At the r²SCAN level, the (La_Zr + Vac_O) complex in HZO in No. 7 (polar orthorhombic phase, Hf and Zr in alternate (001) planes, charge -1, on the O site with 2 Zr at 2.04 to 2.16 Å and 1 Hf at 2.13 Å, atom: Hf with 6 O at 2.05 to 2.26 Å, 2.2 Å from the defect) (remark: the vacancy's electrons may be shared out unevenly) shows a Bader charge of Hf (ground state) of 2.15 e and a change in the Bader charge of Hf (from the perfect crystal) of -0.51 e.
According to r2SCAN on r2SCAN+rVV10 geometries, a surface Hf atom (bonded to 3 O and 3 F, and to O of the adsorbate; 2.7 Å below the adsorbate-free surface's top heavy atom) beside intact adsorbed MoO2Cl2 on a-HfO2 (6.7 F/nm²) (0.84 nm⁻² coverage) (remark: one small patch, and a learned potential made the glass; the surface is metastable, as it has a lower form; at best metastable, as a reacted form is lower) has a Bader charge of Hf (ground state) of 2.70 e and a Bader charge of Hf (with the core hole, counting its charge) of 2.88 e.
According to r²SCAN, the (Hf_Y + Hf_Y) complex in cubic yttrium oxide in No. 206 (charge 0, on the Y site with 6 O at 2.25 to 2.33 Å, atom: Hf with 6 O at 2.02 to 2.21 Å, part of the defect) has a Bader charge of Hf (ground state) of 2.59 e.
At the r2SCAN on r2SCAN+rVV10 geometries level, a Hf atom (bonded to 4 O, and to O of the surface) of intact adsorbed Hf(OiPr)4 on amorphous SiO2 with 4.1 OH groups/nm² (0.34 nm⁻² coverage) (remark: one small patch, and a learned potential made the glass; the surface is metastable, as it has a lower form; at best metastable, as a reacted form is lower) shows a Bader charge of Hf (ground state) of 2.56 e, a Bader charge of Hf (with the core hole, counting its charge) of 2.70 e and an adsorbate's gain of Bader electrons with the core hole (which overstates the charge transfer) of 0.09.
At the r²SCAN level, decohesion at a (111) layer of hafnium atoms substituting for cobalt in cobalt disilicide in No. 225 (fluorite (C1) structure, 2.05 Hf atoms/nm², i.e. 1 per 4 primitive cells of the cleavage plane, no net charge in the cell, fracture between atomic planes separated by 1.53 Å, both surfaces terminated by Si, Hf located on the relaxed fracture surface) shows a Bader charge of Hf of 1.43 e, a shortest Hf-Si distance of 2.625 Å and a height of Hf above the outermost host atom of -0.28 Å.
According to r2SCAN on r2SCAN+rVV10 geometries, a Hf atom (in C8H24HfN4; bonded to 4 N, and to Cl of the surface) of reacted Hf(NMe2)4 (turned into C8H24ClHfN4 (with Cl from the slab, on Si)) on (100)-oriented Si0.5Ge0.5 in the 2×1 dimer reconstruction with one chemisorbed Cl at every dimer atom (0.82 nm⁻² coverage) (remark: one random arrangement of the alloy; other products may be lower) has a Bader charge of Hf (ground state) of 2.32 e, a Bader charge of Hf (with the core hole, counting its charge) of 2.31 e and an adsorbate's gain of Bader electrons with the core hole (which overstates the charge transfer) of 0.22.
According to r2SCAN on r2SCAN+rVV10 geometries, a Hf atom (in C6H18HfN3; bonded to 3 N, and to C of the surface) of the adsorbed product of the step C-H* + Hf(NMe2)4 → C-Hf(NMe2)3* + HNMe2 on hydrogen-terminated diamond(111) with one H per top C atom (1.14 nm⁻² coverage) (remark: the product may have lower forms; less sure, as electrons probably drifted into a level that the hole pulls down) has a Bader charge of Hf (with the core hole, counting its charge) of 2.18 e and an adsorbate's gain of Bader electrons with the core hole (which overstates the charge transfer) of 0.37.
At the r2SCAN on r2SCAN+rVV10 geometries level, a Hf atom (bonded to 4 Cl, and to 2 O of the surface) of intact adsorbed HfCl4 on OH-terminated Si(111) (one OH per surface Si atom) (0.87 nm⁻² coverage) (remark: an idealized termination) shows a Bader charge of Hf (ground state) of 2.47 e.